DFT results

Crystal  Symmetry  Functional  Remark  Bulk over shear modulus  Longitudinal sound speed [km/s]  Transverse sound speed [km/s]  Mean sound speed [km/s]  Debye temperature [K]  Minimum lattice thermal conductivity [W/(m K)]
C16H17ClO2Sn  Cc  r2SCAN+rVV10  -  2.32  3.25  1.70  1.90  258  0.77
TiTaNb₂  #123  r2SCAN meta-GGA  metallic, and in good metals electrons carry most of the heat  4.76  4.41  1.79  2.02  231  0.65